rev-vdW-DF2//r²SCAN+rVV10 gives the reaction O-H* + RuCpEt(CO)2 → O-Ru(C5H5)(CO)2* + C2H6 (RuCpEt(CO)2 = dicarbonyl(cyclopentadienyl)(ethyl)ruthenium) at a full inhibitor layer of (dimethylamino)trimethylsilane (bound by SiMe3(NMe2) + H* → SiC3H9* + C2H7N; 2.8 per nm²), less one molecule per cell, on amorphous SiO₂ with 4.1 OH/nm² (cell footprint 1.45 nm²) (remark: not checked against measurements; a spectator ligand has slipped on or left its metal; one patch of a glass that a learned potential made; the slab has a lower form) a transition-state energy (relative to the separated reactants) of 2.11 eV, an activation barrier (from the adsorbed state) of 2.79 eV and a shift of the transition-state energy by the inhibitor (inhibited less uninhibited surface, each at its best site) of 1.97 eV.